First-principles data

Q: What does DFT-PBEsol give for InB$_{3}$N$_{2}$P$_{2}$ (space group P3m1)?
A: The theoretical VBM–CBM gap is 0.00 eV.